With DFT (r2SCAN), we obtain for C3Cr2P3Ta4 (C2/c, No. 15) a site moments (Cr) of 2.21 μB.